Computed values

## Co3Al9Si [No. 194]
r2SCAN results
plasma frequency: 3.54 eV
rms Fermi velocity: 5.27 ×10⁵ m/s
resistivity times mean free path: 22.0 ×10⁻¹⁶ Ω m²
lowest plasma frequency: 3.19 eV
highest plasma frequency: 3.70 eV
resistivity times mean free path along best axis: 20.1 ×10⁻¹⁶ Ω m²

## Hf3Ti4Sn2 [No. 12]
r2SCAN results
mean Bader charge (Hf): 0.22 e
mean Bader charge (Ti): 0.60 e
mean Bader charge (Sn): -1.53 e

## CuUCl6 [C2/m]
r²SCAN+rVV10 results
magnetic moment: 0.12 μB per atom

## LuCu4Al [No. 65]
r2SCAN results
formation energy: -0.32 eV per atom

## YZn2Ga [No. 38]
r2SCAN results
states at the Fermi level per eV per atom of its element (Y 4d): 0.68
states at the Fermi level per eV per atom of its element (Zn 3d): 0.011
states at the Fermi level per eV per atom of its element (Ga 4s): 0.027
states at the Fermi level per eV per atom of its element (Ga 4p): 0.23

## Ta3Nb3Sn2 [R32]
r2SCAN results
nearest neighbours (Ta–Nb): 2.65 Å
nearest neighbours (Nb–Sn): 2.96 Å

## Y2MgMnO6 [No. 14]
r²SCAN+U results
volume: 10.9 Å³ per atom

## Hf4InGeC2 [No. 187]
r2SCAN results
electrons per atom (filled shells, Hf 5d): 2.9
electrons per atom (filled shells, In 5s): 1.1
band centre from the Fermi level (filled shells, In 5s): -5.54 eV
electrons per atom (filled shells, In 5p): 2.2
band centre from the Fermi level (filled shells, In 5p): -2.68 eV
electrons per atom (filled shells, Ge 4s): 1.4

## Ba4In2P [I4/mmm]
r2SCAN results
site moments (In): 0.13 μB

## KCoMnCl5 [No. 15]
r²SCAN+U+rVV10 results
formation energy: -1.56 eV per atom

## Na2InCrO4 [No. 10]
r²SCAN+U shifted to the HSE06 gap results
refractive index at 589 nm (perpendicular to the ab plane): 1.85
refractive index at 589 nm (along a): 1.98
refractive index at 589 nm (along b): 1.98

## K2BaPb4 [No. 15]
r2SCAN results
mean Bader basin volume (K): 24.8 Å³
mean Bader basin volume (Ba): 32.3 Å³
mean Bader basin volume (Pb): 46.3 Å³

## Ag2CuSnTe4 [No. 121]
r²SCAN+rVV10 results
volume: 30.3 Å³ per atom

## LiGa2SbO6 [No. 15]
r2SCAN results
electron effective mass: 0.34 electron masses

## langasite-type La3Zn3SbSi2O14
r2SCAN results
distance to the next valence band: 0.00 eV

## CuMgFeF6 [No. 102]
r²SCAN+U results
largest spin moment within a sphere: 3.57 μB
best other order less best altermagnet: -14 meV per magnetic atom

## Ca3Bi4 [No. 63]
r²SCAN+rVV10 results
nearest neighbours (Bi–Bi): 3.21 Å
nearest neighbours (Ca–Bi): 3.24 Å

## vacancy-ordered double perovskite cesium hexabromoplatinate(IV) [No. 225]
r²SCAN+rVV10 results
bulk modulus: 16 GPa

## PtAuSn4 [No. 123]
r2SCAN results
absorption of a small sphere in water (400 to 700 nm): 16 μm²/μm³
absorption of a small sphere in water (700 to 1350 nm): 3.9 μm²/μm³

## C15H11NO3 [P-1]
r²SCAN+rVV10 results
electron effective mass: 6.00 electron masses

## LiH2SeI [No. 51]
r²SCAN + spin-orbit coupling results
r2SCAN gap with the coupling: 3.48 eV

## AgGa [R-3m]
r2SCAN results
formation energy: 0.03 eV per atom

## ZrCo2RuB [No. 123]
r2SCAN results
plasma frequency: 2.65 eV
rms Fermi velocity: 2.92 ×10⁵ m/s
resistivity times mean free path: 21.8 ×10⁻¹⁶ Ω m²
lowest plasma frequency: 2.24 eV
highest plasma frequency: 2.83 eV
resistivity times mean free path along best axis: 19.3 ×10⁻¹⁶ Ω m²

## BaPt5Si2 [No. 71]
r2SCAN results
mean Bader charge (Ba): 1.31 e
mean Bader charge (Pt): -0.77 e
mean Bader charge (Si): 1.27 e